Simulation summary

amorphous Ga-Zn oxide (Ga:Zn = 1:1), Ga atom (bonded to 5 O; to 4 O without the defect; 2.39 Å from the defect) at an O vacancy (charge +2; the missing O was bonded to 1 Ga and 2 Zn; nearest metals Zn at 1.9 Å, Ga at 2.4 Å, Zn at 2.4 Å, Ga at 2.7 Å and Zn at 2.8 Å)
functional: DFT-r2SCAN
remark: not checked against measurements; a learned potential made the glass; without the cell's charged background, about 0.2 eV higher per unit of positive charge; with the core hole its sign may differ
initial-state chemical shift of the Ga 1s binding energy from its mean in the defect-free film: 0.18 eV
initial-state chemical shift of the Ga 1s XPS binding energy from the same atom's defect-free value: 0.46 eV

hydroxylated monoclinic HfO2(-111), with 2.3 terminal OH, 2.3 bridging OH and 2.3 H2O per nm², one impact of a neutral 25 eV Ar atom, 0° incidence, line of flight 1.16 Å from H located 0.2 Å above the top and 1.18 Å from O located 0.3 Å under the top, surface temperature 0 K
functional: r2SCAN molecular dynamics
remark: the total energy wasn't well conserved; one trajectory, not a mean
final kinetic energy of the remaining atoms after 477 fs: 5.13 eV
ΔPE at the last time step (477 fs): 6.88 eV
accumulated damping loss E_damp to the surrounding solid at the last time step (t = 477 fs): 7.23 eV

MgO in Fm-3m, Co on Mg's site, net spin 1 μB at charge +2 and 0 μB at charge +1
functional: DFT-r2SCAN
remark: the spin is unsure; a lower electronic state was found; such values missed their lab check
emission FWHM at 0 K for electron capture in charge state +2: 0.63 eV

an intermediate of the gas-phase ligand exchange WO(CH3)2F2 + Al(CH3)3 → WO(CH3)3F + Al(CH3)2F, singlet, with both the old and the new bonds
functional: PBE0-D3(BJ)//ωB97X-D3(BJ) (ωB97X-V for some structures)
remark: not checked against measurements
enthalpy change from the free reactants at 298 K: -93.7 kJ mol⁻¹

YAG (yttrium aluminum garnet), strontium at the yttrium position
functional: DFT-HSE06
remark: a charge may not be stable; the host's gap may be too narrow; not checked against measurements
(+1/−1) thermodynamic transition level above the valence band edge: 0.87 eV
(+1/−1) thermodynamic transition level below the conduction band edge: 5.42 eV

(0001) surface of LaF3, ligand transfer F* + SiF2Cl2 → Cl* + SiF3Cl, which hands Cl to a top La atom (originally bonded to 9 F), 1.33 nm^2 surface supercell
functional: ωB97M-V//r2SCAN+rVV10
remark: not checked against measurements; other bonds change too
ΔE (separated reactants → separated products): -0.76 eV
reaction energy from the separated reactants to the adsorbed products, before desorption: -1.29 eV
energy change on desorption of the gaseous product: 0.53 eV

Mo(110)-(2×1)-O with O in threefold hollows at half-monolayer coverage, band of the antisymmetric Mo-O stretch of O bonded to three Mo and Si (the lower in wavenumber of 2 such; one mode per cell) at the reacting site after the step SiMe3(NMe2) → SiMe3* + NMe2*, supercell cross-section 1.1 nm²
functional: rev-vdW-DF2
remark: not checked against measurements; the product may have lower forms
infrared intensity I_⊥ (per cell, field perpendicular to the surface plane): 0.0 km/mol

TiSi2 in Cmcm, free-standing 1.23 nm diameter [001] nanowire, 30 atoms per repeat, as Ti10Si20
functional: DFT-r2SCAN
remark: this method missed its lab check on elements' work functions
Φ: 3.94 eV

tetragonal BTO, gadolinium at the barium position
functional: DFT-HSE06
remark: the perfect host is probably unstable at 0 K; the host's gap is unsure; this method missed its lab check; 4f levels left out
(+1/0) thermodynamic transition level above the valence band edge: 3.34 eV
(+1/0) thermodynamic transition level below the conduction band edge: 0.00 eV

amorphous oxide with a metal composition of In:Ga:Zn = 5:1:3, Zn atom (bonded to 4 O; 3.48 Å from the defect) at interstitial H (charge -1; as a hydroxyl; nearest metals In at 2.5 Å, In at 2.5 Å, Zn at 2.5 Å, In at 2.6 Å and In at 2.7 Å)
functional: HSE06 on r2SCAN geometries
remark: such values missed their lab check; a learned potential made the glass; it may ionize in a larger cell; metals trap two of the electrons, and in HSE06 such forms are almost never as stable as charge +1; includes a lasting rearrangement of the glass; the sign means little, as η is near 1
QCC C_Q for Zn-67: -21.2 MHz

amorphous oxide with a metal composition of In:Ga:Zn = 1:3:6, Ga atom (bonded to 4 O at 1.80 to 1.89 Å), undefected host, quenched structure no. 7
functional: r2SCAN with semicore states
remark: such values missed their lab check; a learned potential made the glass
quadrupole interaction constant C_Q of the ⁷¹Ga nucleus: 19.9 MHz

LuCu2 in Imma, single-crystalline, (111) top surface, in-plane current with I ⟂ [1-10], specularity parameter p = 0 at all surfaces
functional: r2SCAN + a Boltzmann size-effect model
remark: not checked against measurements; its bulk resistivity comes from a calculation that missed its lab check
ρ(295 K) of a square wire, w = h = 5 nm: 55.9 uOhm cm
ρ(295 K) of a square wire, w = h = 10 nm: 39.8 uOhm cm
ρ(295 K) of a square wire, w = h = 20 nm: 31.7 uOhm cm

amorphous oxide with a metal composition of In:Ga:Zn = 1:4:1, O atom (bonded to 2 Ga and 2 Zn at 1.87 to 2.23 Å), undefected host, quenched structure no. 6
functional: LAK on r2SCAN geometries
remark: such values missed their lab check; a learned potential made the glass
¹⁷O quadrupole coupling constant (C_Q): 3.86 MHz

diffusion of the Si vacancy along the coincidence interface of tetragonal WSi2(110) with N-terminated TiN(111), 4:9 surface unit cells, twist angle 0.2°, in-plane strain in TiN of 1.2% and 0.4%
functional: DFT-r2SCAN
remark: this method missed its lab check; an idealized interface
E_segr vs the same defect in bulk WSi2 (<0 = bound): -0.80 eV

conversion of the ring species cyclo[C(CH2CH3)(SiCl)CHCHCHCH]* to cyclo[C(CH2CH3)(Si)CHCHCHCH]* with release of Cl* onto Co/Si-terminated CoSi2(110)
functional: optB88-vdW//rev-vdW-DF2
remark: not checked against measurements
energy change of the surface reaction, each species adsorbed on its own: 0.26 eV

oxygen vacancy with incorporated hydrogen near the interface between amorphous HfO2 and the amorphous Al2O3 beneath it, 5.5 Å deep in a-HfO2, measured from interface 1
functional: DFT-HSE06
remark: one site in one model; a lower structure may be missing; the passivant doesn't stay bonded at the defect; includes a wider rearrangement of the stack; an unsure charge correction; not checked against measurements
H binding energy with E_F at the valence band edge of a-HfO2 (free-atom reference, positive = bound): 5.54 eV
dissociation energy for release of a free H atom, E_F at midgap of a-HfO2: 2.77 eV

(111) face of bare iridium, ordered monolayer of the phosphonic acid C6H6F9O3P (R-PO(OH)2 → RPO3H* + ½ H2, R = 1H,1H,2H,2H-perfluorohexyl), grafting density 2.62 molecules/nm², 1 per simulation cell
functional: rev-vdW-DF2
remark: not checked against measurements; a thicker slab probably binds a little more strongly
SAM formation energy per molecule vs the unfunctionalized surface and gas-phase precursor (negative if exothermic): -1.53 eV
area-normalized reaction energy with respect to the uncoated substrate and the vapor (negative values favorable): -4.0 eV/nm²

Zn_4 on Si(111):CH3, one CH3 per outermost Si atom, putative global minimum, unreacted with the surface
functional: r2SCAN+rVV10
remark: this method missed its lab check
E_b = [n E_adatom/slab − E_cluster/slab − (n − 1) E_slab]/n: 0.33 eV
excess energy per atom relative to the bulk metal: 1.24 eV
per-atom atomization energy of the supported cluster, to free atoms and the bare surface: 0.44 eV
fragmentation energy into adsorbed clusters of 2 and 2 atoms: 1.11 eV

scandium in P6_3/mmc, (01-12) slab, slab thickness 15.4 Å, relaxed 1×1 surface cell, interlayer spacing at the cut 1.29 Å, Sc at a depth of 2.31 Å from the outermost atom
functional: DFT-r2SCAN
remark: a lower, probably false magnetic state was set aside
z − z_bulk (z along the outward surface normal): 0.07 Å
in-plane displacement from the bulk position: 0.01 Å
minimum Sc-Sc distance: 3.103 Å

otherwise adsorbate-free GaSb(110) surface, reaction CH3* + H* → CH4(g) (recombinative desorption) at two bonded surface atoms (Ga-CH3 and Sb-H), periodic surface cell, 1.58 nm²
functional: ωB97M-V//r2SCAN+rVV10
remark: r2SCAN+rVV10 missed its lab check on barriers
activation energy E_a: 1.63 eV
E_b,rev referenced to the adsorbed products: 2.11 eV

gas-phase abstraction Ti(CH3CH(CH3)O)4 + H → Ti(CH3CH(CH2)O)(CH3CH(CH3)O)3 + H2
functional: ωB97X-D3(BJ)
Hirshfeld atomic charge of titanium in product 1: 0.60 e
r(H-H) for the newly formed bond in product 2: 0.76 Å
H–H Mayer bond order (newly formed bond, second product): 1.00

cuprite (copper(I) oxide), complex formed by a copper-site vacancy and chlorine at the oxygen position, charge 0, atom: Cu with 1 O at 1.85 Å and 1 Cl at 2.15 Å, 2.1 Å from the defect
functional: r2SCAN ΔSCF
remark: such values missed their lab check, which had only other elements
Cu 2p core-level shift relative to the perfect crystal: 0.48 eV
initial-state contribution to the Cu 2p core-level shift relative to the perfect crystal: 0.23 eV
final-state contribution to the Cu 2p core-level shift relative to the perfect crystal: 0.25 eV

low-density amorphous form of SiO2, one NO molecule, guest in the most stable position of one cell, its centre 3.11 Å from the nearest atom of the empty glass, nearest guest–host pair N–O at 2.94 Å
functional: rev-vdW-DF2 on r2SCAN+rVV10 geometries
remark: not checked against measurements; the glass is a bond-switching model; the search can miss sites where the gas takes an electron or reacts
gas insertion energy E_ins (w.r.t. the free gas, negative for binding): -0.27 eV

amorphous Ga-Zn-O with Ga:Zn = 2:1, O atom (bonded to 3 Ga at 1.87 to 1.93 Å) (the higher in coupling of 2 such), undefected host, quenched structure no. 6
functional: r2SCAN with semicore states
remark: such values missed their lab check; a learned potential made the glass
¹⁷O quadrupole coupling constant (C_Q): 6.00 MHz

monoclinic ZrO2 in P21/c, N on O's site next to Si on Zr's site, charge -1, at a 4-fold site of O, C1 symmetry, local vibrational mode: the highest of 3, mainly a stretch of O-Si
functional: DFT-r2SCAN
mode kinetic energy fraction on O at 1.65 Å from the defect's Si: 0.59
mode kinetic energy fraction on the defect Si: 0.28

amorphous In-Zn-O with In:Zn = 5:1, O atom (bonded to 2 In and 2 Zn at 1.94 to 2.12 Å), undefected host, quenched structure no. 4
functional: LAK on r2SCAN geometries
remark: such values missed their lab check; a learned potential made the glass
¹⁷O quadrupole coupling constant (C_Q): 2.14 MHz

clean (110) surface of tantalum, C atom (bonded to 3 H and Si, and to Ta of the surface) of intact adsorbed SiMe3(NHSiMe3), adsorbed at an areal density of 0.81/nm²
functional: r2SCAN ΔSCF on r2SCAN+rVV10 geometries
remark: not checked against measurements
core-level C 1s binding-energy shift (relative to C bonded to 3 H and Si in gaseous SiMe3(NHSiMe3), after adding the adsorbate-free surface's work function): -0.66 eV
initial-state part of the C 1s shift (relative to C bonded to 3 H and Si in gaseous SiMe3(NHSiMe3), after adding the adsorbate-free surface's work function): 2.18 eV
final-state (screening) part of the C 1s shift (relative to C bonded to 3 H and Si in gaseous SiMe3(NHSiMe3), after adding the adsorbate-free surface's work function): -2.84 eV

rhombohedral bismuth(III) selenide, scandium at the bismuth position
functional: DFT-HSE06
minimum Sc–Se interatomic distance in charge state 0: 2.72 Å
Sc dopant offset from the lattice site at q = 0: 0.22 Å

hexagonal gallium(III) nitride, complex formed by magnesium at the gallium position and cadmium at the gallium position, lowest-energy structure taken separately for each charge
functional: DD-r2SCAN
remark: the pair may not be bound; not checked against measurements
(−1/−2) thermodynamic transition level above the valence band edge: 1.43 eV
dε(-1/-2)/dP, referenced to the VBM: 2 meV/GPa
pressure derivative of the (-1/-2) level depth below the conduction-band minimum: 36 meV/GPa

Ru(10-10) with 1.1 F per nm² on its terrace, etch step *RuO2F + *F → RuO2F2(g) (the Ru is an adatom, and takes F from the terrace), 0.92 nm² cell
functional: RPBE//r2SCAN+rVV10
remark: not checked against measurements; its electronic state is in doubt; r2SCAN+rVV10's magnetism here may be an artefact
energy change on desorption of the gaseous product: 3.73 eV
desorption energy of the gaseous product from its lowest adsorbed form found: 4.68 eV

cubic Y2O3 in Ia-3, Hf on Y's site, on the Y site with 6 O neighbours at a mean 2.28 Å, net spin 1 μB at charge 0 and 0 μB at charge -1, in a metastable form at charge 0
functional: HISS
remark: this method missed its lab check
(0/−1) thermodynamic transition level above the valence band edge: 6.07 eV
(0/−1) thermodynamic transition level below the conduction band edge: 0.35 eV

nickel disilicide in Fm-3m, gallium in an interstitial position
functional: RPBE on r2SCAN geometries
remark: not checked against measurements; it pushes an atom of Si off its site
dissolution energy of Ga, referenced to bulk Ga: 3.46 eV